* antifluorite Be₂C: sX-LDA calculated min. direct gap 4.872 eV
* CoNi2In3 [P-3m1]: MS1 density of states within about 0.2 eV of the Fermi energy 0.354 states/eV per atom, DOS spin polarization near E_F -17.06 %, largest single-site spin moment (m_max) 1.573 μ_B
* MgTiCuGa [Pmmm, orthorhombic]: PET-OMat-S (machine-learned potential) bulk modulus K 89 GPa
* AgNi₈In₃ [R3m, rhombohedral]: PBEsol formation enthalpy -0.01 eV per atom
* In₄Al₂Sb₃As₃ [P4̄m2, tetragonal], -2.4% biaxial strain in the (001) plane: r²SCAN volume per atom 29.0 A^3/atom
* Nb₅Sb [Cmmm, orthorhombic]: LDA calculated bandgap 0.00 eV
* C3H12GaN [R3m], at 6 GPa: rVV10 lowest zone-centre optic mode frequency (negative when imaginary) -248.1 cm^-1
* Rb₃SF [Pm3̄m, cubic]: r²SCAN formation enthalpy -1.84 eV per atom
* Al₆N₂P₃As [P3m1, trigonal], at 2 GPa: MACE-MPA-0+D3(BJ) (machine-learned potential) volume per atom 16.7 A^3/atom
* hexagonal Mn₃Sn: PBEsol+SOC net magnetic moment μ 2.43 μ_B/atom
* BaZn₂ [C2/c, monoclinic]: BEEF-vdW density of states within about 0.4 eV of the Fermi energy 0.781 states/eV per atom
* BeHg3S4 [P-43m], at 0.5 GPa: PBEsol strong optical absorption onset E_onset at 10 μm⁻¹ 2.077 eV, reflectance at 589 nm 30.65 %, 589 nm refractive index 3.404, extinction coefficient κ (λ = 589 nm) 0.487, 193 nm refractive index 2.155, extinction coefficient κ (λ = 193 nm) 1.552